{"compound": "triclinic CaScMg₄Cu₄", "space_group": "#2", "method": "HSE12s", "remark": "doubtful: the cell and its end members may not have kept one structure", "formation energy referenced to the C2/m phases of CaMg₂Cu₂ and ScMg₂Cu₂ [meV atom⁻¹]": 32.35}